DFT results

Within HISS, O<sub>4</sub>TeZn (space group P2/c, no. 13) is found to have an average volume per atom of 11.0 Å³/atom. Within GGA-PBEsol, LaTaO4 (space group Cmc21) is found to have a Hill-averaged shear modulus G<sub>H</sub> of 70.36 GPa, a VRH Young's modulus of 179.4 GPa, a Poisson's ratio (Hill) of 0.275, a polycrystalline longitudinal sound velocity of 5.369 km s⁻¹ and an aggregate shear-wave velocity V<sub>S</sub> of 2.991 km s⁻¹. orthorhombic mercuric oxide was studied in G0W0+BSE, where its binding energy of the first direct exciton equals 0.549 eV. Within HSE12, Cd<sub>3</sub>MgO<sub>4</sub> (space group P-43m, no. 215) (uniaxial strain ∥ [110]: +1.5%) is found to have a lowest ω<sub>opt</sub>(Γ) (< 0 if imaginary) of 87.25 cm⁻¹. ClF<sub>6</sub>Rb (space group R-3m, no. 166) (keeping the RbBrF<sub>6</sub> lattice) was studied in HSE, where its theoretical band-gap energy equals 4.52 eV. Within rVV10, MoS<sub>8</sub>TiW<sub>2</sub> (space group P3m1, no. 156) is found to have a bulk elastic modulus of 56 GPa. N<sub>2</sub>OTi<sub>2</sub> (space group I4/mmm, no. 139) was studied in SevenNet-0+D3(BJ) (machine-learned potential), where its formation energy equals -1.96 eV atom⁻¹. Within r2SCAN+SOC, AgAlSc (space group Amm2, no. 38) is found to have a DOS near E<sub>F</sub> (about ±0.4 eV) of 0.628 states/eV per atom.